r²SCAN+rVV10 run on Cr6Pd2NiRb6Te12 in Fmmm, No. 69 finished: formation energy = -0.6 eV/atom
HSE06 run on MgAl2O4 in P4122, no spin finished: formation energy = -3.1 eV/atom; vs experiment: MgAl2O4 (spinel, Fd-3m): formation enthalpy -2299.9 kJ/mol